| formula | system | functional | remark | zero phonon line (electron capture at charge +3) [eV] | relaxation energy (electron capture at charge +3) [eV] | mean phonon energy (electron capture at charge +3) [meV] | classical barrier to nonradiative capture (electron capture at charge +3) [eV] | emission peak if radiative (electron capture at charge +3) [eV] | emission width at 300 K (electron capture at charge +3) [eV] |
|---|---|---|---|---|---|---|---|---|---|
| rhombohedral barium titanate | Ar in an interstitial position | hybrid DFT (HSE06) | the carriers may be the host's own; a lower state may be missing; the guest may have taken a host atom's site; a charge may not be stable; this method missed its lab check on levels | 3.44 | 1.21 | 110 | 1.02 | 2.23 | 0.87 |